Calculated properties

Ta2V3Mo (R-3m), neutral Ta-on-V antisite, 24-atom cell, from the pure elements by PBEsol -> E_form 0.55 eV
TaRu2Ge (I4/mmm), (100) surface, 8.3 Å film by PBEsol -> surface formation energy 2.52 J/m^2
Zr6B2CS3(100) surface (C2/m), film thickness 15.0 Å by r2SCAN+SOC -> electron work function 3.57 eV
SrCaNi4Sn2 intermetallic (P-6m2), In_Sn defect, sublattice concentration 1/8 by HSE06 -> density of states N(E) averaged over approximately EF ± 0.4 eV 0.475 states/eV per atom